Calculated properties

formula	case	method	remark	excess energy over the mean of the next higher and next lower charge states (positive means never the ground state) [eV]
low-density amorphous InGaZnO4 (4.75 g/cm³)	O vacancy (charge +1; the missing O was bonded to 2 In and 1 Ga; nearest metals Ga at 1.7 Å, In at 2.0 Å, In at 2.3 Å, Ga at 3.3 Å and Zn at 3.8 Å)	HSE06 hybrid DFT	not checked against measurements; a learned potential made the glass	0.75
gallium zinc oxide (amorphous, 1 Ga per 1 Zn)	O vacancy holding one H (charge 0; as H on metal; the missing O was bonded to 2 Ga and 1 Zn; nearest metals Zn at 1.9 Å, Ga at 1.9 Å, Ga at 2.3 Å, Zn at 3.3 Å and Ga at 3.3 Å)	HSE06 hybrid DFT	not checked against measurements; a learned potential made the glass	1.42